{"formula": "gaseous V(NH2)3", "case": "name: triamidovanadium", "xc": "binary-encounter-Bethe (BEB) theory on G0W0 levels//ωB97X-D3(BJ)", "remark": "not checked against measurements", "peak electron-impact total ionization cross section (TICS) [Å²]": 13.5, "incident electron energy at maximum ionization cross section [eV]": 77}